Computed values

Q: What does HSE06-D3(BJ)//r²SCAN+rVV10 with a CCSD(T) cluster correction give for the etch step (*O)3SiH + HCl(g) → (*O)2SiHCl + *OH (HCl breaking the Si-O back bond) on α-cristobalite SiO2(101) with 4.9 Si-H per nm² (cell area 1.63 nm²) (remark: r2SCAN+rVV10 missed its lab check on barriers)?
A: The E(TS) − E(adsorbed reactants) is 1.50 eV, the relative TS energy (separated reactants = 0) is 1.25 eV, the reverse activation energy is 0.47 eV and the Ea,overall (largest value of later-state energy minus earlier-state energy) is 1.50 eV.

Q: What does HSE06-D3(BJ)//r²SCAN+rVV10 give for the reaction GeH3Cl(g) → GeH3* + Cl* (dissociative adsorption) at the two atoms of one dimer (bare Si and bare Si) on otherwise H-terminated Si(001)-(2×1) (cell area 2.36 nm²) (remark: r2SCAN+rVV10 missed its lab check on barriers)?
A: The E(TS) − E(adsorbed reactants) is 0.10 eV, the relative energy of the TS (separated reactants = 0) is -0.55 eV and the reverse activation energy is 2.41 eV.